monoclinic In$_{4}$Al$_{2}$As$_{5}$Sb [Cm] (-2% equibiaxial strain in (100)) was studied in r2SCAN, where its total energy per atom referenced to zero strain equals 8.486 meV/atom and its avg. in-plane stress (+ = tension) equals -2.495 GPa.
trigonal InGa$_{2}$As$_{2}$Sb [P3m1] (-1% equibiaxial strain in (10$\bar{1}$0)) was studied in MACE-MPA-0 (machine-learned potential), where its total energy per atom referenced to zero strain equals 1.656 meV/atom and its avg. in-plane stress (+ = tension) equals -0.957 GPa.
Within SevenNet-l3i5 (machine-learned potential), tetragonal Pb$_{4}$SnS$_{3}$Te$_{2}$ [I4mm] (-1.5% equibiaxial strain in (001)) is found to have a total energy per atom referenced to zero strain of 4.593 meV/atom and an avg. in-plane stress (+ = tension) of -1.638 GPa.
monoclinic In$_{3}$GaAl$_{2}$N$_{6}$ [Cm] (uniaxial strain ∥ [100]: -2%) was studied in PET-OMat-S (machine-learned potential), where its total energy per atom referenced to zero strain equals 3.465 meV/atom and its stress along the uniaxial loading direction (positive for tension) equals -4.080 GPa.
orthorhombic ordered SrTi$_{0.5}$Hf$_{0.5}$O$_{3}$ [Amm2] (+1% equibiaxial strain in (001)) was studied in PET-OMAD-S+D3(BJ) (machine-learned potential), where its total energy per atom referenced to zero strain equals 2.481 meV/atom and its avg. in-plane stress (+ = tension) equals 3.111 GPa.
Within PET-OMat-S (machine-learned potential), La2FeAlO6 [R-3] (+1.6% biaxial strain in the (0001) plane, other dimensions held) is found to have a total energy per atom referenced to zero strain of 0.856 meV/atom and an avg. in-plane stress (+ = tension) of 2.048 GPa.
A free-standing 2D crystal of ordered MoS$_{0.5}$Se$_{1.5}$ (biaxially strained in plane by +1.6%) was studied in PBEsol, where its total energy per atom referenced to zero strain equals 6.544 meV/atom and its mean normal membrane stress (tension positive) equals 2.263 N/m.
Within LDA, KLaTi2O6 [P4/mmm] (+3% biaxial strain in the (100) plane) is found to have a total energy per atom referenced to zero strain of 24.43 meV/atom and an avg. in-plane stress (+ = tension) of 10.98 GPa.
Within MACE-MPA-0 (machine-learned potential), tetragonal Ag$_{4}$PdNiSn$_{2}$ [P$\bar{4}$m2] (+3% [001]/[110] shear strain) (remark: doubtful: it relaxed to a cell whose proportions differ from the given one's by over 8%) is found to have a total energy per atom referenced to zero strain of 1.398 meV/atom and a σ$_{shear}$ of 0.828 GPa.
Within PET-OMat-S (machine-learned potential), orthorhombic ordered Ge$_{0.25}$Si$_{0.75}$O$_{2}$ [Cmmm] (uniaxial ε_[010] = -2.25%, ε$_{⊥}$ = 0) is found to have a total energy per atom referenced to zero strain of 7.441 meV/atom and a stress along the uniaxial loading direction (positive for tension) of -12.92 GPa.
Within PBE, orthorhombic ordered WGe$_{0.2}$Si$_{1.8}$ [Fmm2] (uniaxial strain ∥ [010]: -0.8%) is found to have a total energy per atom referenced to zero strain of 1.277 meV/atom and a stress along the uniaxial loading direction (positive for tension) of -3.616 GPa.
Within GFN1-xTB (tight binding), tetragonal GeSi$_{2}$ [I$\bar{4}$m2] (+1% equibiaxial strain in (001)) is found to have a total energy per atom referenced to zero strain of 1.694 meV/atom and an avg. in-plane stress (+ = tension) of 1.171 GPa.
Within RPBE, Cd6HgTe7 [R3m] (-1.5% uniaxial strain along [0001]) is found to have a total energy per atom referenced to zero strain of 1.143 meV/atom and a stress along the uniaxial loading direction (positive for tension) of -0.636 GPa.
Within PET-OMAD-S (machine-learned potential), TaNb4C5 [C2/m] (+3% uniaxial strain along [010], other dimensions held) is found to have a total energy per atom referenced to zero strain of 13.03 meV/atom and a stress along the uniaxial loading direction (positive for tension) of 12.53 GPa.
Within PBE, monoclinic ordered InP$_{0.5}$As$_{0.5}$ [Cm] (uniaxial ε_[100] = +2%, ε$_{⊥}$ = 0) is found to have a total energy per atom referenced to zero strain of 3.265 meV/atom and a stress along the uniaxial loading direction (positive for tension) of 1.856 GPa.
Within PET-MAD-S 1.6+D3(BJ) (machine-learned potential), monoclinic In$_{6}$TeSe$_{2}$S$_{3}$ [Cm] (uniaxial strain ∥ [100]: -1.2%) is found to have a total energy per atom referenced to zero strain of 0.755 meV/atom and a stress along the uniaxial loading direction (positive for tension) of -0.705 GPa.
tetragonal RhNiCu [I4mm] (+2% equibiaxial strain in (001)) was studied in PET-OMat-S (machine-learned potential), where its total energy per atom referenced to zero strain equals 4.667 meV/atom and its avg. in-plane stress (+ = tension) equals 2.727 GPa.
rhombohedral ordered AgTa$_{0.5}$Nb$_{0.5}$O$_{3}$ [R3] (+3% equibiaxial strain in (0001)) was studied in PBEsol, where its total energy per atom referenced to zero strain equals 14.45 meV/atom and its avg. in-plane stress (+ = tension) equals 6.286 GPa.
Within MACE-MPA-0+D3(BJ) (machine-learned potential), trigonal PbSiN$_{2}$ [P3m1] (-1% equibiaxial strain in (0001)) is found to have a total energy per atom referenced to zero strain of 2.607 meV/atom and an avg. in-plane stress (+ = tension) of -2.684 GPa.
monoclinic Pt$_{4}$Pd$_{3}$NiSi$_{8}$ [Pm] (+3% equibiaxial strain in (001)) was studied in r2SCAN (remark: doubtful), where its total energy per atom referenced to zero strain equals 22.92 meV/atom.
alpha-Si$_{3}$N$_{4}$ (+0.5% equibiaxial strain in (11$\bar{2}$0)) was studied in PBEsol, where its total energy per atom referenced to zero strain equals 0.751 meV/atom and its avg. in-plane stress (+ = tension) equals 2.271 GPa.
Within MACE-MPA-0 (machine-learned potential), rhombohedral W$_{6}$Mo [R$\bar{3}$] (+4.5% equibiaxial strain in (0001)) is found to have a total energy per atom referenced to zero strain of 93.69 meV/atom and an avg. in-plane stress (+ = tension) of 19.35 GPa.
HfGeO4 [Cmmm] (+1.5% uniaxial strain along [010]) was studied in MACE-MPA-0 (machine-learned potential), where its total energy per atom referenced to zero strain equals 3.108 meV/atom and its stress along the uniaxial loading direction (positive for tension) equals 5.829 GPa.
MnFe4Co3 [Pm] (-1% uniaxial strain along [001]) was studied in MEAM (force field), where its total energy per atom referenced to zero strain equals 0.096 meV/atom and its stress along the uniaxial loading direction (positive for tension) equals -0.814 GPa.